Within r2SCAN, In6MoO12 (space group R-3) is found to have a static permittivity ε_s in the screened Coulomb potential of a point charge of 62.4.

Within r2SCAN, Ca2LaGe4(112) surface (space group Immm) is found to have an E_surf of 0.6 J/m2.

Within r2SCAN, ScNbC2(10-14) surface (space group R-3m) is found to have an E_surf of 1.5 J/m2.

Pd3AuBi8 (space group R-3) was studied in r2SCAN, where its modulus of elasticity in shear equals 17 GPa and its Young's modulus equals 47 GPa.

ordered Ba0.875Sr0.125O2(114) surface (space group I-42m) was studied in r2SCAN, where its E_surf equals 0.6 J/m2.

Within r2SCANh, ordered Mg0.75Zn0.25S (space group Pmn2_1) is found to have a calculated smallest direct band-gap energy E_g,dir of 4.37 eV, a mass density of 2.53 g/cm^3 and a formation energy with respect to competing phases of 26 meV/atom.

titanium(IV) carbonate(0001) surface (space group R-3) was studied in r2SCAN+rVV10, where its E_surf equals 0.1 J/m2.

Within r2SCAN, γ-yttrium disilicate (space group P2_1/c) is found to have an optical permittivity ε_opt of 3.09, a lowest optical phonon frequency ω_opt(Γ) of 68 cm⁻¹ and a frequency of the highest optical mode at the Γ point (LO–TO splitting included) of 1151 cm⁻¹.